Q: What does r²SCAN give for intermetallic Ta<sub>2</sub>W<sub>6</sub>CoAl (Pmma)?
A: The surface energy of the most stable facet and termination is 1.94 J m⁻², the work function of the most stable termination of the lowest-energy surface is 4.61 eV and the top-view Al coverage of the most stable facet is 62 %.

Q: What does r2SCAN+rVV10 give for Bi<sub>3</sub>NaO<sub>3</sub>SICl (P2<sub>1</sub>/m)?
A: The surface energy of the most stable facet and termination is 0.21 J m⁻².

Q: What does r²SCAN give for La<sub>3</sub>CO<sub>2</sub> (P-3m1)?
A: The surface energy of the most stable facet and termination is 0.39 J m⁻² and the work function of the most stable termination of the lowest-energy surface is 3.35 eV.

Task: estimate the r²SCAN result for Ba<sub>5</sub>Zr<sub>4</sub>O<sub>12</sub> (barium zirconium oxide) (I4/mmm).
Answer: surface energy of the most stable facet and termination 0.41 J m⁻² and work function of the most stable termination of the lowest-energy surface 2.34 eV

Task: estimate the r²SCAN result for CsY<sub>4</sub>SnS<sub>4</sub> (cesium yttrium tin sulfide) (R-3m).
Answer: surface energy of the most stable facet and termination 0.37 J m⁻² and work function of the most stable termination of the lowest-energy surface 1.92 eV

Task: estimate the r²SCAN result for intermetallic Cs<sub>2</sub>Na<sub>10</sub>Pt<sub>13</sub>Cu<sub>10</sub> (C2/m).
Answer: surface energy of the most stable facet and termination 0.02 J m⁻²

Q: What does r²SCAN give for BaPtAl4Si2 (P4/mmm)?
A: The surface energy of the most stable facet and termination is 0.35 J m⁻² and the work function of the most stable termination of the lowest-energy surface is 1.88 eV.

Task: estimate the r²SCAN result for Hf<sub>2</sub>Nb<sub>3</sub>C<sub>2</sub> (hafnium niobium carbide) (I4/mmm).
Answer: surface energy of the most stable facet and termination 2.06 J m⁻² and work function of the most stable termination of the lowest-energy surface 4.16 eV

Task: estimate the r2SCAN+rVV10 result for ThLa<sub>2</sub>CsSb<sub>2</sub>Te<sub>2</sub> (R-3m).
Answer: surface energy of the most stable facet and termination 0.45 J m⁻²

Task: estimate the r²SCAN result for SrSc3S4 (R-3m).
Answer: surface energy of the most stable facet and termination 0.54 J m⁻² and work function of the most stable termination of the lowest-energy surface 2.23 eV

Task: estimate the r2SCAN+rVV10 result for Y<sub>5</sub>GaS<sub>4</sub> (yttrium gallium sulfide) (Cmcm).
Answer: surface energy of the most stable facet and termination 0.85 J m⁻² and work function of the most stable termination of the lowest-energy surface 2.33 eV

Task: estimate the r²SCAN result for VNbBa<sub>2</sub>C<sub>2</sub>N<sub>2</sub> (Pmma).
Answer: surface energy of the most stable facet and termination 0.25 J m⁻²

Q: What does r²SCAN give for La<sub>4</sub>CsAs<sub>2</sub>Te<sub>3</sub> (R-3m)?
A: The surface energy of the most stable facet and termination is 0.36 J m⁻².

Q: What does r²SCAN give for WTa<sub>11</sub>TiSi<sub>3</sub>B<sub>14</sub> (Pmmn) (element: Si)?
A: The surface energy of the most stable facet and termination is 2.54 J m⁻², the work function of the most stable termination of the lowest-energy surface is 5.01 eV and the top-view Si coverage of the most stable facet is 87 %.

Q: What does r²SCAN give for Zr<sub>12</sub>BaC<sub>9</sub>O<sub>6</sub> (Cmcm)?
A: The surface energy of the most stable facet and termination is 0.61 J m⁻² and the work function of the most stable termination of the lowest-energy surface is 1.38 eV.

Task: estimate the r²SCAN result for Hf<sub>7</sub>Al<sub>3</sub>B<sub>20</sub> (hafnium aluminum boride) (P-6m2).
Answer: surface energy of the most stable facet and termination 0.78 J m⁻², work function of the most stable termination of the lowest-energy surface 4.92 eV and top-view Al coverage of the most stable facet 49 %

Q: What does r²SCAN give for Er<sub>2</sub>RhB<sub>6</sub> (erbium rhodium boride) (Pbam) (element: Rh)?
A: The surface energy of the most stable facet and termination is 2.06 J m⁻² and the top-view Rh coverage of the most stable facet is 9 %.

Q: What does r²SCAN give for KZr<sub>6</sub>Se<sub>8</sub> (potassium zirconium selenide) (P-3)?
A: The surface energy of the most stable facet and termination is 0.40 J m⁻².

Q: What does r²SCAN give for Ba<sub>3</sub>YIn<sub>2</sub>O<sub>4</sub> (barium yttrium indium oxide) (P-42<sub>1</sub>m)?
A: The surface energy of the most stable facet and termination is 0.47 J m⁻² and the work function of the most stable termination of the lowest-energy surface is 0.96 eV.

Q: What does r²SCAN give for Ba4Nb9HO16 (Cmmm)?
A: The surface energy of the most stable facet and termination is 0.61 J m⁻² and the work function of the most stable termination of the lowest-energy surface is 1.00 eV.

Q: What does r²SCAN give for Nb<sub>2</sub>Ba<sub>2</sub>O<sub>5</sub>N (P4/mmm)?
A: The surface energy of the most stable facet and termination is 0.65 J m⁻² and the work function of the most stable termination of the lowest-energy surface is 0.83 eV.

Task: estimate the r2SCAN+rVV10 result for Ca<sub>3</sub>Sc<sub>8</sub>In<sub>3</sub>S<sub>16</sub> (calcium scandium indium sulfide) (R-3m).
Answer: surface energy of the most stable facet and termination 0.20 J m⁻²

Task: estimate the r²SCAN result for BaSc<sub>4</sub>Ru<sub>3</sub>Ge (barium scandium ruthenium germanide) (P4/nmm).
Answer: surface energy of the most stable facet and termination 0.24 J m⁻² and work function of the most stable termination of the lowest-energy surface 1.87 eV

Q: What does r2SCAN+rVV10 give for Ba2YO3 (P4/nmm)?
A: The surface energy of the most stable facet and termination is 0.28 J m⁻².